Simulation summary

- Pd₇Au (Fm3̄m, no. 225), Zn_Pd (next to 2 Au and 10 Pd), 1 in 28: HSE06 density of states within about 0.4 eV of the Fermi level 0.967 states/eV per atom
- TaW3S5Se3 (Cm), neutral S-on-Se antisite (site 1 of 3), 24-atom cell: HSE06+D3(BJ) density of states within about 0.4 eV of the Fermi level 0.182 states/eV per atom
- Ga₂AlN₂As (P3m1, no. 156), Zn_Al (3-fold site), 1 in 6: PBEsol density of states within about 0.4 eV of the Fermi level 0.110 states/eV per atom
- TaNi₂Te₃, Co_Ni (9-fold site) in a sheet, 1 in 12: r2SCAN density of states within about 0.4 eV of the Fermi level 0.578 states/eV per atom
- Sc3Ru2In3 (P31m): HSE06 density of states within about 0.4 eV of the Fermi level 0.547 states/eV per atom
- HfZrPt₂Pd₄ (P4/mmm, no. 123): LDA density of states within about 0.4 eV of the Fermi level 0.468 states/eV per atom
- Hf₃Cu₂Zn₉ (C2/m, no. 12), Oᵢ⁰, 28-atom cell: r2SCAN density of states within about 0.4 eV of the Fermi level 0.342 states/eV per atom
- Mg₇TiH₁₆ (Fm3̄m, no. 225), Mgᵢ⁰, 24-atom cell: rev-vdW-DF2 density of states within about 0.4 eV of the Fermi level 0.099 states/eV per atom, net spin moment of the cell 0.031 μB, largest spin moment on one atom 0.024 μB
- Sc₅TeSe₅ (P1̄, no. 2), Sc_Se⁰ (site 1 of 3), 33-atom cell: PBEsol density of states within about 0.4 eV of the Fermi level 0.564 states/eV per atom
- Hf2CuAs4 (P-4m2): HSE06 density of states within about 0.4 eV of the Fermi level 0.165 states/eV per atom
- Hf3Ru2Ir (P4/mmm): revTPSS density of states within about 0.4 eV of the Fermi level 0.549 states/eV per atom
- phi-AgIn₂: SG4 density of states within about 0.4 eV of the Fermi level 0.387 states/eV per atom
- BaNiGa₂ (Cmcm, no. 63), Fe_Ni, 1 in 8: PBEsol density of states within about 0.4 eV of the Fermi level 0.618 states/eV per atom, spin polarisation near the Fermi level -5.43 %, largest spin moment on one atom 1.794 μB
- NaCl-type InTe, Sb_In, 3.7% Sb: WC (remark: doubtful: the k-mesh, or the interpolation on it, may be too coarse) density of states within about 0.4 eV of the Fermi level 0.503 states/eV per atom
- Mg₃Pd₄In₂ (P3̄m1, no. 164), Ga_In, 1 in 8: HSE06 density of states within about 0.4 eV of the Fermi level 0.309 states/eV per atom
- TaNbV2O6 (R3): optPBE-vdW density of states within about 0.4 eV of the Fermi level 0.422 states/eV per atom, spin polarisation near the Fermi level 6.40 %, largest spin moment on one atom 1.976 μB